Computed values

Within PBEsol, HfZr₂N₃ (P3̄m1) is found to have a single-crystal elastic constant C33 of 442.2 GPa, a single-crystal elastic constant C44 of 201.7 GPa and a VRH Poisson's ratio of 0.249.

Within BLYP, Cs2HI (P4/mbm) is found to have a single-crystal elastic constant C33 of 27.05 GPa, a single-crystal elastic constant C44 of 2.89 GPa and a maximum zone-centre phonon frequency ω_max of the modelled cell of 597.3 cm⁻¹.

Hf₂RuNi (P4/mmm) was studied in PBE, where its single-crystal elastic constant C33 equals 244.2 GPa and its single-crystal elastic constant C44 equals 61.28 GPa.

Within rev-vdW-DF2, WMo₃Se₄Te₄ (P6̄m2) is found to have a single-crystal elastic constant C33 of 49.50 GPa, a single-crystal elastic constant C44 of 18.68 GPa and a VRH Poisson's ratio of 0.204.

Al₂SSe (P6̄m2) was studied in LDA, where its single-crystal elastic constant C33 equals 36.98 GPa, its single-crystal elastic constant C44 equals 8.09 GPa and its maximum zone-centre phonon frequency ω_max of the modelled cell equals 487.1 cm⁻¹.

Within PBEsol, ScCu2N2I (P-6m2) is found to have a single-crystal elastic constant C33 of 180.4 GPa, a single-crystal elastic constant C44 of 30.66 GPa, a VRH Poisson's ratio of 0.325, a speed of sound (longitudinal, polycrystalline) of 5.139 km/s, a shear sound speed (polycrystalline) of 2.617 km/s and an elastic-constant Debye temperature TD of 361.4 K.

KNaGa₃ (I4/mmm) was studied in LDA, where its single-crystal elastic constant C33 equals 49.66 GPa, its single-crystal elastic constant C44 equals 6.50 GPa, its maximum zone-centre phonon frequency ω_max of the modelled cell equals 318.9 cm⁻¹ and its VRH Poisson's ratio equals 0.295.

ScInO₃ (R3c) was studied in PBE, where its single-crystal elastic constant C33 equals 221.1 GPa, its single-crystal elastic constant C44 equals 67.46 GPa, its VRH Poisson's ratio equals 0.315, its speed of sound (longitudinal, polycrystalline) equals 6.797 km/s, its shear sound speed (polycrystalline) equals 3.531 km/s and its elastic-constant Debye temperature TD equals 505.1 K.